Calculated properties

PET-OMat-S+D3(BJ) (machine-learned potential) predicts that triclinic AlPS3Se (No. 1) has a formation energy of -0.59 eV/atom. r²SCAN predicts that monoclinic Ba3Cd2Sb4 (No. 12) has a formation energy of -0.97 eV/atom. WC predicts that triclinic O7P4Pd2S5 (No. 1) (remark: doubtful: it includes the strain energy of another functional's geometry) has a formation energy of -1.07 eV/atom. optB88-vdW predicts that orthorhombic AlMgY (No. 74) has a formation energy of -0.32 eV/atom.